compound, space group, theory, remark, net magnetic moment μ [μ_B/atom]
Hf12Al4C9, C2/m, r²SCAN, -, 0.0
monoclinic Ni₃Ge₂Si, P2₁/c, r²SCAN, -, 0.0
rocksalt strontium sulfide, -, r²SCAN+rVV10, -, 0.0
triclinic GdAg₇TiV₇O₈F₃₂, P1, r²SCAN, the magnetic order is undecided, 0.1
InAlSe2, C2/c, r²SCAN, -, 0.0
triclinic CaTi₄Sn₃O₁₂, P1̄, r²SCAN, -, 0.0
rhombohedral MgHfGe₃O₉, R3̄, r²SCAN, -, 0.0
orthorhombic Mn₃Nb₈O₁₆, Pmna, r²SCAN, -, 0.0